First-principles data

crystal; case; theory; remark; result
Cu at the bcc Mo Σ9 (221)[1-10] symmetric tilt GB; one solute per 0.89 nm² of boundary area; RPBE; only its sign in r2SCAN was checked against measurements; effect of solute on work of separation, per solute atom, Rice-Wang (positive = cohesion-enhancing, negative = embrittling), ground-state solute site on either fracture surface -0.29 eV
Si at the Σ5 (310)[001] symmetric tilt grain boundary in fcc Cu; one solute atom per 0.81 nm²; r2SCAN; only its sign was checked against measurements; "effect of solute on work of separation, per solute atom, Rice-Wang (positive = cohesion-enhancing, negative = embrittling), ground-state solute site on either fracture surface -0.12 eV; W_sep(segregated) − W_sep(clean), solute at the lowest-energy site on either fracture surface -0.02 J/m²"